Crystal; Space group; Functional; Remark; Result
Ge(SO4)2 (germanium(IV) sulfate); R3; DFT-r2SCAN; signs depend on the cell's orientation; "piezo constant e11 0.09 C/m2; piezo constant e14 -0.33 C/m2; piezo constant e15 0.17 C/m2; piezo constant e22 -0.03 C/m2; piezo constant e31 0.06 C/m2; piezo constant e33 0.13 C/m2"
Fe4Ba5S11; Pmn2_1; r2SCAN+rVV10 and HSE06; signs depend on the cell's orientation; "piezo constant e15 0.13 C/m2; piezo constant e24 0.07 C/m2; piezo constant e31 0.08 C/m2; piezo constant e32 -0.03 C/m2; piezo constant e33 0.04 C/m2"
CuLa3O6; Cmc2_1; r2SCAN and HSE06; signs depend on the cell's orientation; "piezo constant e15 0.06 C/m2; piezo constant e24 0.04 C/m2; piezo constant e31 -0.25 C/m2; piezo constant e32 -0.43 C/m2; piezo constant e33 -0.13 C/m2"
Ga2MgTe2Se2; P1; r2SCAN+rVV10 and r2SCAN; signs depend on the cell's orientation; "piezo constant e21 -0.02 C/m2; piezo constant e22 0.04 C/m2; piezo constant e23 0.00 C/m2; piezo constant e24 -0.01 C/m2; piezo constant e25 -0.09 C/m2; piezo constant e26 0.02 C/m2"
Bi2MgMnO6; R3; r2SCAN+U and HSE06; signs depend on the cell's orientation; "piezo constant e11 0.71 C/m2; piezo constant e14 0.75 C/m2; piezo constant e15 2.85 C/m2; piezo constant e22 1.34 C/m2; piezo constant e31 1.94 C/m2; piezo constant e33 3.11 C/m2"
wurtzite-derived Zn2PN3; -; DFT-r2SCAN; signs depend on the cell's orientation; "piezo constant e15 -0.32 C/m2; piezo constant e24 -0.16 C/m2; piezo constant e31 -0.27 C/m2; piezo constant e32 -0.25 C/m2; piezo constant e33 0.96 C/m2"
WTiCrO6; P4_2nm; r2SCAN+U and HSE06; signs depend on the cell's orientation; "piezo constant e15 0.18 C/m2; piezo constant e31 0.40 C/m2; piezo constant e33 0.60 C/m2"
IrLaSbO6; P312; PBEsol+U; signs depend on the cell's orientation; "piezo constant e14 0.14 C/m2; piezo constant e22 -0.28 C/m2"